DFT results

| formula | space group | functional | E(VB) − E(VB−1) [eV] |
|---|---|---|---|
| ScIn3S6 | P21/m | r²SCAN | 0.15 |